Computed values

* monoclinic HfO2 (P21/c), C on O's site next to W on Hf's site, charge -2, spin 1, on the O site with 4 Hf at a mean 2.20 Å, about C1 symmetry, nucleus: Hf with 6 O at 2.08 to 2.30 Å and 1 C at 2.10 Å, 3.88 Å from the atom with the most spin: PBEsol on HSE06 geometries (remark: hardly checked against measurements for such a metal; the isotropic part lacks core polarization) isotropic ¹⁷⁷Hf hyperfine coupling a 15.0 MHz, axial ¹⁷⁷Hf hyperfine coupling b (A∥ = a + 2b) 1.61 MHz
* gas-phase dissociation Y(NH2)(OiPr)2⁺ → Y(NH2)(OiPr)⁺ + OiPr: ωB97M-V//ωB97X-D3(BJ) (remark: not checked against measurements) dissociation energy at 0 K 2.33 eV
* pentatitanium trisilicide (Ti5Si3) (P6_3/mcm), Be-for-Si substitution (Be_Si), Δμ_i ≤ 0 and vacancy E_f ≥ 0 as the only bounds on the rich limits, no limits from other compounds: optB86b-vdW on r2SCAN geometries (remark: not checked against measurements) solution energy (Ti-rich, Be from bulk Be) -0.10 eV, solution energy (Si-rich, Be from bulk Be) 1.97 eV
* beta-gallia (C2/m), N–Li complex (N_O–Li_Ga), charge +1, spin 1, on the Ga site with 4 O at a mean 1.84 Å and the O site with 3 Ga at a mean 1.91 Å, about C1 symmetry, nucleus: O with 1 N at 1.27 Å, 1 Li at 1.92 Å and 1 Ga at 1.99 Å, 1.27 Å from the atom with the most spin: HSE06 hybrid DFT isotropic ¹⁷O hyperfine coupling a -23.5 MHz, axial ¹⁷O hyperfine coupling b (A∥ = a + 2b) 18.3 MHz, quadrupole coupling eQVzz/h of ¹⁷O -9.11 MHz, field-gradient asymmetry η 0.37, net spin on the atom (in its Voronoi cell) 0.398 electrons, net s spin on the atom (in its PAW sphere) 0.007 electrons
* solid Al2(C9H14N2)2(Me)2 (C9H14N2 has SMILES CC(C)(C)[N-]Cc1ccc[n-]1), C2/c phase, molecular solid, 4 formula units in each primitive cell: rev-vdW-DF2 density 1.225 g/cm³, lattice constant along the unique axis 14.999 Å
* cleavage of the Si–N bond of the silicon nitride cluster model Si(OH)3-NH2 by HF in aqueous solution, 4 added explicit waters, c(etchant) = 1 mol/L, along the associative path: ωB97M-V/SMD//B3LYP-D4 (remark: this method missed its lab check; ωB97M-V's Si-N barriers are far below those from measured etch rates) gas-phase electronic part of the Gibbs energy barrier at 25 °C 52.6 kJ/mol, continuum solvation part of the Gibbs energy barrier at 25 °C -21.8 kJ/mol, zero-point part of the Gibbs energy barrier at 25 °C -12.2 kJ/mol, thermal enthalpy part of the Gibbs energy barrier at 25 °C 2.6 kJ/mol, entropic (-TΔS) part of the Gibbs energy barrier at 25 °C -5.5 kJ/mol
* surface reaction SiH2Cl2_ad → SiHCl2_ad + H_ad on Si-terminated WSi2(112) (tetragonal phase) in the presence of 12.9 coadsorbed O per nm², simulation cell of 1.24 nm² in the surface plane: RPBE//rev-vdW-DF2 (remark: the surface itself rearranges; the barrier may be too high, as the path starts above the reactants' lowest state; the layer rearranges into a higher form than its reference, and a lower one may exist; may include a further rebuilding of the surface; the reactant is unbound in this method, so this means little) activation barrier from the adsorbed reactant 2.17 eV
* wurtzite AlN (P63mc), Ca on Al's site, charge 0, spin 1/2, about Cs symmetry, nucleus: Al with 4 N at 1.88 to 1.90 Å, 3.28 Å from the atom with the most spin, mean of 2 alike: r2SCAN on HSE06 geometries quadrupole coupling eQVzz/h of ²⁷Al 2.47 MHz, net spin on the atom (in its Voronoi cell) -0.001 electrons
* calcium difluoride (CaF2) (Fm-3m), O in an interstitial position (O_i), at the energy minimum of the migration path: HSE06 hybrid DFT (remark: a rival form or path lies close; not checked against measurements) relaxation volume (charge 0) 9.5 Å³
* amorphous phase of In-Ga-Zn-O with 1:3:6 cation stoichiometry, Ga atom (neighbours O at 1.86, 1.86, 1.87 and 1.90 Å; nearest metal Zn at 2.76 Å; 1.98 Å from the defect) at an O vacancy (charge +2; the missing O was bonded to 2 Ga and 1 Zn; nearest metals Ga at 2.0 Å, Zn at 2.5 Å, Zn at 3.1 Å, Ga at 3.2 Å and Zn at 3.4 Å): HSE06 ΔSCF on r2SCAN geometries (remark: not checked against measurements; a learned potential made the glass; includes a lasting rearrangement of the glass; without the cell's charged background, about 0.2 eV higher per unit of positive charge) core-level Ga 2p binding-energy shift (relative to its element's mean in the defect-free film) 0.63 eV
* Ag/Ti(0001) (single adatom, 3% biaxial tensile strain): DFT (PBEsol) (remark: not checked against measurements) hopping diffusion barrier in the easiest direction 0.053 eV
* the reaction Hf(CH3O)(MeCp)2(CH3)(NH2)* → Hf(CH3O)(MeCp)2(CH3)* + NH2* on Hf/N-terminated HfN(100): optB88-vdW//rev-vdW-DF2 (remark: this method puts whole depositions too far uphill) reaction energy (each species adsorbed separately) -0.43 eV
* HfSiO4 (I41/amd), Al on Si's site next to a vacancy of O, charge 0, spin 1/2, about Cs symmetry, nucleus: Si with 4 O at 1.63 to 1.65 Å, 5.46 Å from the atom with the most spin: HSE06 hybrid DFT net spin on the atom (in its Voronoi cell) 0.004 electrons, net s spin on the atom (in its PAW sphere) 0.002 electrons, net p spin on the atom (in its PAW sphere) 0.001 electrons, net d spin on the atom (in its PAW sphere) 0.001 electrons
* amorphous Ga-Zn-O with Ga:Zn = 1:2, Zn atom (bonded to 4 O at 1.92 to 1.98 Å) (the lower in coupling of 2 such), sample 6, generated by quenching, no defect introduced: LAK on r2SCAN geometries (remark: such values missed their lab check; a learned potential made the glass) quadrupole coupling C_Q of ⁶⁷Zn 7.9 MHz
* 4H-SiC (P63mc), Cl on C's site next to Sc on Si's site, 4H polytype, charge +2, on the C site with 4 Si at 1.89 Å and the Si site with 4 C at 1.88 to 1.89 Å, atom: Cl with 3 Si at 2.28 Å and 1 Sc at 2.49 Å, part of the defect: PBEsol ΔSCF on r2SCAN geometries (remark: such values missed their lab check, which had only other elements) core-level Cl 2p binding-energy shift (relative to Cl on C's site at charge +3) -0.41 eV
* amorphous Ga-Zn-O with Ga:Zn = 5:1, O atom (bonded to 2 Ga and 1 Zn; 2.86 Å from the defect) at an O vacancy with two H 2.7 and 4.2 Å away (charge +2; as one H on metal and a hydroxyl; the missing O was bonded to 3 Ga; the metals nearest to the vacant site are Ga at 2.0 Å, Ga at 2.1 Å, Ga at 2.4 Å, Ga at 2.8 Å and Ga at 3.4 Å): LAK on r2SCAN geometries (remark: such values missed their lab check; a learned potential made the glass) quadrupole coupling C_Q of ¹⁷O 5.68 MHz